When a slab model of the orthorhombic Pca21 ZrO2 (111) surface (free-standing, 5 cation layers) (polar axis c, with 4 × (O replaced by NH) on each face per 46 Å² cell) is calculated with r²SCAN+rVV10 (remark: not checked against measurements; includes the effect of the field from its faces' net charge), the excess normal force per unit width per face along the 7.17 Å cell edge (positive in tension) is 0.82 N/m, the excess stress per surface transverse to the 7.17 Å cell edge (positive values tensile) is 2.02 N/m and the excess shear stress per face along the 7.17 Å cell edge (absolute value) is 0.15 N/m.